Calculated properties

| crystal | symmetry | system | functional | remark | result | measured |
|---|---|---|---|---|---|---|
| CsVOBr2Cl2 | C2 | - | r²SCAN+D3(BJ)-ATM | doubtful | direction-averaged optical dielectric constant 3.313; direction-averaged n(0) 1.820 | - |
| Tl2Pb2S3 | C2/m | +2% biaxial strain in the (001) plane | r²SCAN+rVV10 | - | unit-cell parameter a 14.21 Å; b-axis length 4.227 Å; c-axis length 6.638 Å; calculated density 7.672 g/cm3; avg. NN distance rNN 2.787 Å; smallest first-neighbour distance of thallium 2.925 Å | - |
| GaBiSe4 | Cmmm | - | LDA | - | softest optical mode frequency at q = 0 (negative if unstable) -80.72 1/cm | - |
| TaRuP | F-43m | on the lattice of TaRuAs | HSE06 | - | computed direct gap Eg,dir 1.800 eV | - |
| CsRbNaAlH6 | F-43m | -1% biaxial strain in the (001) plane | LDA | - | volume 13.6 Å^3/atom | - |
| AlW4 | I4/m | - | MACE-MPA-0 (machine-learned potential) | - | softest optical mode frequency at q = 0 (negative if unstable) 119.6 1/cm | - |
| TaNb5S6 | P-31m | +2% biaxial strain in the (0001) plane | MACE-MPA-0 (machine-learned potential) | - | strain energy 10.70 meV atom⁻¹; average in-plane stress (tensile positive) 5.455 GPa | - |
| Pt2Cd3 | P-3m1 | - | HSE03 | - | softest optical mode frequency at q = 0 (negative if unstable) 75.07 1/cm | - |
| TiRuCu2 | P4/mmm | - | HSE06 | - | density of states within about 0.2 eV of the Fermi energy 0.122 states/eV per atom; G_VRH 79.47 GPa; Young's modulus (Voigt–Reuss–Hill average) 208.8 GPa; C11 262.1 GPa; C12 208.3 GPa; C13 122.9 GPa | - |
| VRuCo2 | P4/mmm | - | PBEsol | - | unit-cell parameter a 3.555 Å; c-axis length 3.606 Å; calculated density 9.832 g/cm3; avg. NN distance rNN 2.514 Å | - |
| CaScTaCu2 | I-4m2 | - | HSE06 | doubtful: it relaxed to a cell whose proportions differ from the given one's by over 8% | density of states within about 0.2 eV of the Fermi energy 1.075 states/eV per atom | - |
| aluminium arsenate | P3_121 | +0.75% biaxial strain in the (0001) plane | HSE06+BSE | - | binding energy of the first direct exciton 1.526 eV; E_opt (first bright exciton) 5.260 eV; refractive index at 589 nm including excitonic effects 1.655 | unstrained AlAsO4 (trigonal, P3121): refractive index = 1.596 (at 589.6 nm) |